DFT results

H_i at the Al3Sc(111)/w-AlN(000-1) (N-terminated) commensurate interface, 1 solute per 1.16 nm², 4:13 surface unit cell match, twist angle 13.9°, AlN strain 3.2% and 3.2% by RPBE (remark: not checked against measurements; an idealized interface, with no sites tried inside the AlN) -> segregation energy from an interstitial site in bulk Al3Sc (negative if bound) (most stable site) -0.95 eV